Calculated properties

Compound  System  Functional  Remark  log₁₀ K_bind (25 °C)
reaction of [Cr(H₂O)₆]³⁺ with C₃H₃N₂⁻ in water to give [Cr(C₃H₄N₂)(OH)(H₂O)₄]²⁺ and H₂O  ligand, in any protonation state: pyrazole  ωB97M-V/C-PCM//B3LYP-D4 with no outer waters  the same calculation in ωB97M-V/SMD missed its lab check  37.2